[r2SCAN meta-GGA] La₃Ga₂Ge₃ (space group Cmcm): 4p-projected electron count per Ga site in the occupied bands = 1.9, DOS-weighted average of E − E_F over occupied Ga 4p states = -2.68 eV, 4s-projected electron count per Ge site in the occupied bands = 1.3, DOS-weighted average of E − E_F over occupied Ge 4s states = -8.24 eV, 4p-projected electron count per Ge site in the occupied bands = 2.7, DOS-weighted average of E − E_F over occupied Ge 4p states = -2.61 eV
[r2SCAN meta-GGA] V₄C₂AsS (space group P-6m2): 3d-projected electron count per V site in the occupied bands = 3.9, DOS-weighted average of E − E_F over occupied V 3d states = -3.13 eV, 2p-projected electron count per C site in the occupied bands = 3.3, DOS-weighted average of E − E_F over occupied C 2p states = -4.70 eV, 4s-projected electron count per As site in the occupied bands = 1.6, DOS-weighted average of E − E_F over occupied As 4s states = -12.00 eV